DFT results

rev-vdW-DF2//r2SCAN+rVV10 run on amorphous SiO2 with 4.1 OH per nm², reaction O-H* + O-GaMe2* → (O)2GaMe* + CH4 (later ligand exchange; following O-H* + GaMe3 → O-GaMe2* + CH4; the grafted Ga is bonded to one O and one OH of the surface), 1.45 nm² cell (remark: r2SCAN+rVV10 missed its lab check on barriers; one patch of a glass that a learned potential made) finished: activation barrier = 1.24 eV, reverse barrier (from the adsorbed products) = 1.45 eV
hybrid DFT (HSE06) run on interstitial H near the interface of pseudomorphic Si0.75Ge0.25 on Si(001), 4.1 Å into the Si0.75Ge0.25 from interface 1, bonded to 1 Ge + 1 Si at charge +1, bonded to 1 Si at charge -1 (remark: one site in one model; a metastable level; this method missed its lab check; includes rebonding) finished: vertical level above valence band of Si0.75Ge0.25 (charge +1 to 0) = 0.77 eV, relaxation energy after the vertical transition (charge +1 to 0) = 0.10 eV, vertical level above valence band of Si0.75Ge0.25 (charge 0 to +1) = 0.62 eV, relaxation energy after the vertical transition (charge 0 to +1) = 0.05 eV, mass-weighted displacement ΔQ between the charge states (+1/0) = 7.1 amu^½ Å
HSE06-D3(BJ)//r2SCAN+rVV10 run on Si(111) capped by a monolayer of H, one on each topmost Si, etch step (*Si)2SiF2 + HF(g) + HF(g) → (*Si)SiF3 + *SiH + HF(g) (HF breaking the Si-Si back bond, with a second HF as the proton's relay; once the site has reacted with 1 HF), 1.15 nm² cell (remark: not checked against measurements) finished: co-adsorption energy of both molecules before reaction (negative if bound) = -0.66 eV, reaction energy (from the separated reactants to the separated products) = -1.03 eV, reaction energy (from the separated reactants to the adsorbed products, before desorption) = -1.24 eV, desorption energy of the gaseous product = 0.21 eV
ωB97M(2)//PBE0-D3(BJ) run on the gas-phase reaction VBr4 + H2O → VBr3(OH) + HBr (remark: not checked against measurements; the barrier from the reactants' complex may be much higher) finished: activation enthalpy at 298 K (one step, from separated reactants) = 58.7 kJ/mol
PBEsol + Boltzmann transport with a constant mean free path run on NbS (niobium monosulfide) [P-6m2], r2SCAN structure (remark: the same calculation in r2SCAN missed its lab check) finished: apparent carrier density from the size of the mean Hall coefficient at 295 K = 6.18 ×10²² cm⁻³, Hall mobility at 295 K per nm of mean free path = 1.25 cm²/(V s)
optB88-vdW//rev-vdW-DF2 run on N(CH3)2/ScSi(010) adlayer (Sc/Si-terminated substrate, cell axes c < a < b), 1.16 nm² cell (remark: not checked against measurements; the program warned about an electronic state) finished: mean formation energy per adsorbate (4.3 per nm², against CH4(g), NH3(g) and H2(g)) = 0.60 eV, mean formation energy per adsorbate (6.0 per nm², against CH4(g), NH3(g) and H2(g)) = 0.99 eV
r2SCAN+rVV10 run on antipolar Pbca polymorph of HfO2 co-substituted with yttrium (12.5% of metal sites) and cerium (6.25% of metal sites) and compensated by oxygen vacancies (3.12% of oxygen sites), stress-free, one quasi-random Hf26Y4Ce2O62 cell finished: effective coordination number of O = 3.4, mean bond length of O = 2.153 Å
r2SCAN + SOC + Boltzmann transport with a constant mean free path run on GaNi2Y2 [Immm], r2SCAN structure, axes a < b < c (remark: the same calculation in r2SCAN missed its lab check; so anisotropic that a polycrystal's value can lie far from the mean) finished: apparent carrier density from the size of the mean Hall coefficient at 295 K = 2.21 ×10²² cm⁻³, Hall mobility at 295 K per nm of mean free path = 1.94 cm²/(V s)
HSE06-D3(BJ)//r2SCAN+rVV10 run on LaF3(0001), reaction La* + 3 F* + 3 H2(g) → La vacancy + LaH3(g) + 3 HF(g) at a top La atom (originally bonded to 9 F), 1.33 nm² cell (remark: r2SCAN+rVV10 missed its lab check on which materials etch) finished: overall reaction energy per atom removed = 13.00 eV
ωB97M-V//ωB97X-D3(BJ) run on post-reaction complex for the gas-phase ligand metathesis RhCl3 + AlI3 → RhCl2I + AlClI2, singlet (remark: not checked against measurements; a ground state's spin is unsure) finished: enthalpy at 298 K relative to the separated reactants = -267.3 kJ/mol
HSE06 on r2SCAN geometries run on InGaZnO4 in a low-density amorphous state at 5.24 g/cm³, O atom (bonded to 1 In, 2 Ga and 1 Zn; 3.46 Å from the defect) at interstitial H (charge -1; as H on metal; nearest metals Ga at 1.6 Å, Zn at 1.7 Å, In at 3.3 Å, Ga at 3.4 Å and In at 3.4 Å) (remark: such values missed their lab check; a learned potential made the glass; usually not the lowest form at this charge) finished: quadrupole coupling C_Q of ¹⁷O = -2.91 MHz
r2SCAN+rVV10 run on initially bare cubic TaN(100), after adsorbing 1.3 Cl per nm², reaction HCl(g) → Cl(surface) + 1/2 H2(g), 0.77 nm² cell (remark: not checked against measurements; the starting surface has a lower form) finished: mean reaction energy (from zero up to this coverage) = -2.20 eV
transition-state theory on rev-vdW-DF2//r2SCAN+rVV10 run on bare Ru(0001), reaction Hf(NMe2)4 → C8H23HfN4* + H* (by C-H scission; Hf(NMe2)4 = tetrakis(dimethylamido)hafnium) at a full inhibitor layer of isopropanol (bound by iPrOH → C3H7O* + ½ H2; 3.8 per nm²), 1.57 nm² cell, gas at 10 Pa (remark: not checked against measurements; an unconfirmed saddle; assumes that the H is carried off; the inhibitors move aside, over an unknown barrier; with estimated vibrations) finished: log10 of the net rate per site in s⁻¹, ignoring competing reactions (150 °C) = -14.6, log10 of the net rate per site in s⁻¹, ignoring competing reactions (250 °C) = -13.1, log10 of the net rate per site in s⁻¹, ignoring competing reactions (350 °C) = -12.1
r2SCAN+rVV10//rev-vdW-DF2 run on F adatom on Mo(321) precovered with 5.4 F atoms per nm², 1.11 nm² cell (remark: the same calculation in rev-vdW-DF2 missed its lab check on clean surfaces) finished: adsorption energy (negative if bound) = -5.08 eV, change in adsorption energy from the clean surface (positive if weaker) = 0.72 eV
DFT (r2SCAN) run on amorphous Ga2O3, O atom (bonded to 4 Ga; 3.17 Å from the defect) at an O vacancy (charge 0; the missing O was bonded to 3 Ga; nearest metals Ga at 1.5 Å, Ga at 1.7 Å, Ga at 2.0 Å, Ga at 2.8 Å and Ga at 3.1 Å) (remark: such values missed their lab check; a learned potential made the glass; the sign means little, as η is near 1) finished: quadrupole coupling C_Q of ¹⁷O = 2.02 MHz, field-gradient asymmetry η = 0.94
HISS run on F_i in a-Ga-Zn-O (Ga:Zn = 2:1), at a site where it rests at charge -1 as a fluoride ion, with F bonded to Ga at 1.92 Å, Zn at 2.10 Å, Fermi level at the conduction band minimum, against ½F2 (remark: a learned potential made the glass; not checked against measurements; one site in one model) finished: formation energy (charge -1) = -4.20 eV
scalar-relativistic CCSD(T) run on neutral Fe atom interacting with a neutral In atom in vacuum, lowest electronic state found, classical scattering by the repulsive part of the potential, by centre-of-mass energy (remark: not checked against measurements; less sure, as one determinant describes the pair poorly) finished: momentum-transfer cross section (at 100 eV) = 4.44 Å², momentum-transfer cross section (at 300 eV) = 2.71 Å²
DFT (r2SCAN) run on V_N defect in the interface region of Al2O3 on GaN(0001), 4.1 Å into the GaN from interface 1, the Ga face, (0001), of GaN against Al2O3, at a site bonded to 4 Ga (remark: one site in one model; shallow levels aren't counted) finished: stable charge with the Fermi level at the VBM of GaN = 1 e, stable charge with the Fermi level at the CBM of GaN = 0.00 e
rev-vdW-DF2 run on reaction Co(tmeda)Cl2* + Al* → Co(tmeda)Cl* + AlCl* on Al/Co-terminated CoAl(110), tmeda: tetramethylethylenediamine (remark: this method puts whole depositions too far uphill) finished: reaction energy (each species adsorbed separately) = -1.47 eV
r2SCAN-D4//ωB97X-D3(BJ) run on gas-phase ion-pair formation e⁻ + Ru(MeCp)(NH2) → Ru(NH2)⁺ + MeCp⁻ + e⁻ (remark: not checked against measurements) finished: thermochemical threshold energy at 0 K = 10.15 eV
ωB97X-D3(BJ) run on gaseous As(NH2)⁺, doublet, cation of: amidoarsenic finished: zero-point energy = 0.689 eV
PW6B95-D3(BJ)//ωB97X-D3(BJ) run on the gas-phase reaction CH3CH2SH + SiF(OSiH3)3 → HF + Si(OSiH3)3(SCH2CH3), second reactant: a molecular model of a fluoride; surface modeled: silica (remark: not checked against measurements) finished: activation enthalpy at 298 K (from separated reactants, singlet path) = 149.3 kJ/mol
r2SCAN on r2SCAN+rVV10 geometries run on amorphous Si2N2O with 1.7 NH2, 3.4 OH and 3.4 NH per nm², surface N atom (bonded to H and 2 Si; 1.9 Å below the surface's top heavy atom; one of 3 alike) (remark: one small patch, and a learned potential made the glass; the surface is metastable, as it has a lower form) finished: Bader charge of N (ground state) = -2.01 e, Bader charge of N (with the core hole, counting its charge) = -1.59 e, range of the initial-state N 1s shifts over the like atoms (highest less lowest) = 0.46 eV
r2SCAN+rVV10 run on Cu2O(100) with 5.6 bridging OH per nm² (a model of copper's native oxide), reaction C6H11* + H2 → C6H12 + H* at a full inhibitor layer of 3-hexyne (bound by hexyne + H* → C6H11*; 2.8 per nm²), 1.43 nm² cell finished: length of the new H-O bond in the product = 0.96 Å
one-shot HSE06 on r2SCAN+rVV10 orbitals and geometries run on substrate-free HfO2 film 5 cation layers thick, cut parallel to the (-111) plane of the monoclinic P21/c crystal, with 3 HCl taken up on each face per 44 Å² cell (remark: not checked against measurements; sensitive to the arrangement of H; the k-mesh can miss a band edge) finished: electron affinity (from the bulk band edge, mean of both faces) = 3.69 eV
ωB97X-D3(BJ) run on gaseous ZrCpF2, name: (cyclopentadienyl)difluorozirconium finished: zero-point energy = 2.405 eV
LAK on r2SCAN geometries run on am-In2O3, H atom (of a hydroxyl; nearest O at 0.997 and 1.66 Å; its O has In at 2.13 Å (which has 6 O), In at 2.29 Å (6 O), In at 2.36 Å (6 O)) at interstitial H (charge -1; as a hydroxyl; nearest metals In at 2.6 Å, In at 2.7 Å, In at 2.8 Å, In at 2.9 Å and In at 2.9 Å) (remark: such values missed their lab check, which had only other elements; a learned potential made the glass; it may ionize in a larger cell; metals trap two of the electrons, and in HSE06 such forms are almost never as stable as charge +1; includes a lasting rearrangement of the glass) finished: quadrupole coupling C_Q of ²H = 0.201 MHz, field-gradient asymmetry η = 0.06
DD-PBE0 on HSE06 geometries run on rutile (titania), substitutional Fe on the Ti site, charge +1, spin 3/2, about C2v symmetry, nucleus: O with 3 Ti at 1.93 to 1.98 Å, 3.49 Å from the atom with the most spin, mean of 2 alike (remark: this charge is never the stable one; the ground state is unsure) finished: isotropic ¹⁷O hyperfine coupling a = -0.56 MHz, axial ¹⁷O hyperfine coupling b (A∥ = a + 2b) = -0.41 MHz, quadrupole coupling eQVzz/h of ¹⁷O = 1.40 MHz, net spin on the atom (in its Voronoi cell) = 0.008 electrons
r2SCAN on HSE06 geometries run on m-zirconium dioxide, substitutional Cl on the O site, charge 0, spin 1/2, on the O site with 3 Zr at a mean 2.09 Å, about C1 symmetry, nucleus: Zr with 6 O at 2.10 to 2.27 Å and 1 Cl at 2.44 Å, with the most spin (remark: hardly checked against measurements for such a metal; the orbital term is left out, and may be large; the isotropic part lacks core polarization; in a test radical the isotropic part was over 25% off the all-electron value) finished: axial ⁹¹Zr hyperfine coupling b (A∥ = a + 2b) = -8.32 MHz
r2SCAN+rVV10 run on coincidence interface of Pnma NiSi(010) with two sheets of graphene, matched at 4:21 surface cells, rotated by 12.6°, graphene strained by 2.4% and 1% (remark: not checked against measurements; an idealized interface; a lower structure may exist) finished: work of cleaving inside the NiSi, leaving its interfacial layer attached = 3.27 J/m²
LAK on r2SCAN geometries run on amorphous indium gallium zinc oxide with an atomic ratio of In:Ga:Zn = 4:2:3, O atom (bonded to 1 Ga and 3 Zn; 3.51 Å from the defect) at interstitial H (charge -1; as a hydroxyl; nearest metals Zn at 2.4 Å, Zn at 2.4 Å, Ga at 2.5 Å, Zn at 2.6 Å and Ga at 2.8 Å) (remark: such values missed their lab check; a learned potential made the glass; it may ionize in a larger cell; metals trap two of the electrons, and in HSE06 such forms are almost never as stable as charge +1) finished: quadrupole coupling C_Q of ¹⁷O = 3.45 MHz
B2GP-PLYP-D3(BJ)//ωB97X-D3(BJ) run on gas-phase dissociation GaF3(NCMe) → GaF2(NCMe) + F, NCMe: acetonitrile (remark: not checked against measurements) finished: bond dissociation energy at 0 K = 5.67 eV